DFT results

LDA gives Hf2Cr2C3 (C2/m, monoclinic) a density of states within about 0.2 eV of the Fermi level of 0.621 states/eV per atom.

r2SCAN gives Sn4CuLiNbHf (Pmm2, orthorhombic) a reflectance at 589 nm of 56.46 %, a refractive index at 589 nm of 3.611, an extinction coefficient at 589 nm of 3.451, a refractive index at 193 nm of 1.201 and an extinction coefficient at 193 nm of 2.717.